r²SCAN gives an O atom (bonded to 1 In and 3 Zn; 3.11 Å from the defect) at an O vacancy (charge +2; the missing O was bonded to 1 In and 2 Zn; nearest metals Zn at 1.9 Å, Zn at 2.2 Å, Zn at 2.6 Å, In at 3.0 Å and In at 3.4 Å) in a-In–Ga–Zn–O with cation ratio In:Ga:Zn = 1:1:4 (remark: not checked against measurements; a learned potential made the glass; without the cell's charged background, about 0.2 eV higher per unit of positive charge; with the core hole its sign may differ) an initial-state O 1s binding-energy shift (relative to its element's mean in the defect-free film) of 0.18 eV and an initial-state O 1s binding-energy shift (relative to the same atom without the defect) of -0.07 eV. r²SCAN predicts that an O atom (bonded to 1 Ga and 2 Zn; 3.15 Å from the defect) at an O vacancy (charge 0; the missing O was bonded to 3 Ga; nearest metals Ga at 1.6 Å, Ga at 1.7 Å, Ga at 2.4 Å, Zn at 3.0 Å and Zn at 3.4 Å) in amorphous Ga-Zn oxide (Ga:Zn = 1:1) (remark: not checked against measurements; a learned potential made the glass; with the core hole its sign may differ) has an initial-state O 1s binding-energy shift (relative to its element's mean in the defect-free film) of 0.01 eV and an initial-state O 1s binding-energy shift (relative to the same atom without the defect) of -0.13 eV. r²SCAN predicts that an O atom (bonded to 4 Zn; 2.91 Å from the defect) at interstitial H (charge -1; as H on metal; nearest metals Zn at 1.7 Å, In at 1.9 Å, In at 2.8 Å, Zn at 2.8 Å and Zn at 2.9 Å) in amorphous indium zinc oxide with an atomic In:Zn ratio of 1:5 (remark: not checked against measurements; a learned potential made the glass; usually not the lowest form at this charge; without the cell's charged background, about 0.2 eV higher per unit of positive charge; with the core hole its sign may differ) has an initial-state O 1s binding-energy shift (relative to its element's mean in the defect-free film) of 0.06 eV and an initial-state O 1s binding-energy shift (relative to the same atom without the defect) of -0.03 eV. r²SCAN predicts that an O atom (bonded to 2 Ga and 1 Zn; 3.17 Å from the defect) at an O vacancy (charge 0; the missing O was bonded to 2 Ga and 1 Zn; nearest metals Ga at 1.3 Å, Zn at 1.8 Å, Ga at 2.4 Å, Ga at 2.9 Å and Zn at 3.5 Å) in amorphous gallium zinc oxide with an atomic Ga:Zn ratio of 5:1 (remark: not checked against measurements; a learned potential made the glass; with the core hole its sign may differ) has an initial-state O 1s binding-energy shift (relative to its element's mean in the defect-free film) of -0.31 eV and an initial-state O 1s binding-energy shift (relative to the same atom without the defect) of 0.09 eV. r²SCAN predicts that an O atom (bonded to 3 In and 1 Zn; 3.71 Å from the defect) at an O vacancy (charge 0; the missing O was bonded to 3 In and 1 Zn; nearest metals In at 1.7 Å, In at 2.2 Å, Zn at 2.3 Å, In at 2.7 Å and Zn at 3.4 Å) in amorphous In-Zn oxide (In:Zn = 2:1) (remark: not checked against measurements; a learned potential made the glass; it may ionize in a larger cell; with the core hole its sign may differ) has an initial-state O 1s binding-energy shift (relative to its element's mean in the defect-free film) of 0.02 eV and an initial-state O 1s binding-energy shift (relative to the same atom without the defect) of -0.17 eV. r²SCAN gives an O atom (bonded to 2 In and 2 Ga; 2.63 Å from the defect) at an O vacancy (charge +2; the missing O was bonded to 2 In and 1 Ga; nearest metals Ga at 2.0 Å, In at 2.0 Å, In at 2.5 Å, In at 3.4 Å and In at 3.4 Å) in amorphous indium gallium oxide with an atomic In:Ga ratio of 2:1 (remark: not checked against measurements; a learned potential made the glass; without the cell's charged background, about 0.2 eV higher per unit of positive charge; with the core hole its sign may differ) an initial-state O 1s binding-energy shift (relative to its element's mean in the defect-free film) of 0.23 eV and an initial-state O 1s binding-energy shift (relative to the same atom without the defect) of 0.47 eV. r²SCAN predicts that an O atom (bonded to 3 In and 1 Ga; 3.12 Å from the defect) at interstitial H (charge +1; as a hydroxyl; nearest metals Ga at 2.4 Å, Ga at 2.5 Å, In at 2.6 Å, In at 2.6 Å and In at 2.7 Å) in amorphous indium gallium oxide with an atomic In:Ga ratio of 1:1 (remark: not checked against measurements; a learned potential made the glass; without the cell's charged background, about 0.2 eV higher per unit of positive charge; with the core hole its sign may differ) has an initial-state O 1s binding-energy shift (relative to its element's mean in the defect-free film) of 0.13 eV and an initial-state O 1s binding-energy shift (relative to the same atom without the defect) of 0.09 eV. r²SCAN predicts that an O atom (neighbours Ga at 1.83 Å (which has 4 O), Zn at 1.91 Å (4 O), In at 2.31 Å (6 O); 2.6 Å from the defect) at interstitial H (charge -1; as H on metal; nearest metals Zn at 1.6 Å, Zn at 1.9 Å, Ga at 2.5 Å, Zn at 2.6 Å and Ga at 3.0 Å) in a-In–Ga–Zn–O with cation ratio In:Ga:Zn = 1:1:2 (remark: not checked against measurements; a learned potential made the glass; usually not the lowest form at this charge; without the cell's charged background, about 0.2 eV higher per unit of positive charge; with the core hole its sign may differ) has an initial-state O 1s binding-energy shift (relative to its element's mean in the defect-free film) of -0.77 eV and an initial-state O 1s binding-energy shift (relative to the same atom without the defect) of -0.50 eV.